According to HSE06 ΔSCF on r2SCAN+rVV10 geometries, an S atom (bonded to 3 O and C) of intact adsorbed MeSO3H on hydroxylated monoclinic ZrO2(-111) surface (4.5 bridging OH/nm²) (at a coverage of 0.75/nm²) (remark: its lab check passed, but had no case like this; at best metastable, as a reacted form is lower; a bond of the surface opens) has a binding energy Eb of the sulfur 2p3/2 level with respect to the vacuum level of the surface without adsorbates (calibrated to one measured line) of 173.78 eV.
At the r2SCAN ΔSCF on r2SCAN+rVV10 geometries level, an S atom (bonded to 2 H, and to 2 Co of the surface) of intact adsorbed H2S on pristine Co(0001) (at a coverage of 1.19/nm²) (remark: at best metastable, as a reacted form is lower) shows a S 2p3/2 binding energy (referenced to the Fermi level, calibrated to one measured line) of 164.02 eV.
According to HSE06 ΔSCF on r2SCAN+rVV10 geometries, an S atom (in F3S; bonded to 3 F, and to Ge of the surface) of reacted SF4 (split into F3S (on Ge) and F (on Si)) on Si0.5Ge0.5(100)-(2×1) with the dangling bond of every dimer atom saturated by one H (at a coverage of 0.82/nm²) (remark: its lab check passed, but had no case like this; one random arrangement of the alloy; other products may be lower; less sure, as electrons probably drifted into a level that the hole pulls down) has a binding energy Eb of the sulfur 2p3/2 level with respect to the vacuum level of the surface without adsorbates (calibrated to one measured line) of 171.30 eV.
According to PBEsol ΔSCF on r2SCAN+rVV10 geometries, an S atom (bonded to 2 O, and to O of the surface) of intact adsorbed SO2 on hydroxylated monoclinic HfO2(-111), with 2.3 terminal OH and 2.3 bridging OH per nm² (coverage 0.76 per nm²) (remark: its lab check passed, but had no case like this; less sure, as electrons probably drifted into a level that the hole pulls down) has a binding energy Eb of the sulfur 2p3/2 level with respect to the vacuum level of the surface without adsorbates (calibrated to one measured line) of 172.17 eV.
According to HSE06 ΔSCF on r2SCAN+rVV10 geometries, an S atom (in C2H6S; bonded to H and C, and to Zn of the surface; donating an H bond to S) of reacted EtSH (bonded to the surface, from which H2S came loose) on sphalerite-type ZnS(110) with one H2S for each top-layer Zn, one third of them dissociated into SH and H (at a coverage of 0.82/nm²) (remark: its lab check passed, but had no case like this; the surface is metastable, as it has a lower form; other products may be lower) has a binding energy Eb of the sulfur 2p3/2 level with respect to the vacuum level of the surface without adsorbates (calibrated to one measured line) of 168.35 eV and a XPS chemical shift of S 2p3/2 from the substrate component of 1.99 eV.